With r²SCAN, we obtain for Zn substituting for Ru at the (101̄2) coherent twin boundary in Ru (elemental ruthenium) (P6₃/mmc) a q_Bader(Zn), tighter site in the fault plane of 0.27 e, a first-neighbour distance of Zn at the tighter site in the fault plane of 2.542 Å, a Bader charge of Zn far from the fault of 0.32 e, a shortest bond length of Zn in the bulk-like region away from the fault of 2.664 Å and a relaxation volume Ω_rel in the bulk-like region distant from the fault of 0.3 Å³. Calculations on a surface Zn atom (bonded to 3 O, and to O of the adsorbate; 0.1 Å below the adsorbate-free surface's top heavy atom) beside the adsorbed product of the step MoO2Cl2 → MoO2Cl* + Cl* on wurtzite (B4) ZnO with a bare (101̄0) surface (surface coverage 0.75 nm⁻²) with r2SCAN on r2SCAN+rVV10 geometries (remark: the product may have lower forms) yield an atoms-in-molecules (AIM) charge on Zn in the ground state of 1.29 e and a Bader atomic charge q(Zn) in the core-hole final state, hole charge counted of 1.89 e. With r2SCAN on r2SCAN+rVV10 geometries, we obtain for a surface Zn atom (bonded to 3 O, and to O of the adsorbate; 3.4 Å below the adsorbate-free surface's top heavy atom) beside the adsorbed product of the step O-Zr(NEtMe)3* + H2O → O-Zr(NEtMe)2(OH)* + HNEtMe (earlier: Zr(NEtMe)4 binds at O-H and loses NEtMe as HNEtMe) on OH-terminated amorphous InGaZnO₄ (6.9 OH nm⁻²) (surface coverage 0.86 nm⁻²) (remark: one small patch, and a learned potential made the glass; the surface is metastable, as it has a lower form; the product may have lower forms) an atoms-in-molecules (AIM) charge on Zn in the ground state of 1.30 e and a Bader atomic charge q(Zn) in the core-hole final state, hole charge counted of 1.90 e. With r2SCAN+rVV10, we obtain for one zinc atom on an unsupported 1H-WS₂ monolayer with two neighbouring columns of sulfur removed (at its final position after adsorption) a q_Bader(Zn) of 0.32 e, a Hirshfeld magnetic moment of Zn of 0.00 Bohr magnetons, a total magnetisation of 0 Bohr magnetons and a shortest zinc–tungsten distance of 2.55 Å.